{"compound": "Co1 Ni1 Te2", "space_group": "Ibam, #72", "method": "r2SCAN+rVV10", "average Bader volume of Ni [Å3]": 13.0, "average Bader volume of Co [Å3]": 12.8, "average Bader volume of Te [Å3]": 30.1}
{"compound": "Pd1 Y1 Zn1", "space_group": "Cmcm, #63", "method": "r²SCAN", "width of the photon-energy range with hyperbolic dispersion [eV]": 0.00, "average interband ε₂ between 800 and 2500 nm": 33}